Calculated properties

| formula | symmetry | system | theory | remark | result |
|---|---|---|---|---|---|
| A-La2O3 | - | complex formed by a substitutional silicon impurity at the lanthanum site and an interstitial hydrogen atom (Si_La–H_i), charge +1, spin 1/2, about C1 symmetry | PBEsol on HSE06 geometries | this charge is never the stable one; probably depends on the cell's size | N↑ − N↓ summed over all H atoms 0.00 electrons; N↑ − N↓ summed over all La atoms 0.58 electrons; N↑ − N↓ summed over all O atoms 0.41 electrons; N↑ − N↓ summed over all Si atoms 0.00 electrons |
| HfO2 | Pca21 | complex formed by a substitutional nitrogen impurity at the oxygen site and an interstitial hydrogen atom (N_O–H_i), charge +1, spin 1/2, on the O site with 3 Hf at a mean 2.10 Å, about C1 symmetry | HSE06 | this charge is never the stable one; the electron may be partly the host's own | N↑ − N↓ summed over all H atoms 0.03 electrons; N↑ − N↓ summed over all Hf atoms 0.01 electrons; N↑ − N↓ summed over all N atoms 0.63 electrons; N↑ − N↓ summed over all O atoms 0.33 electrons |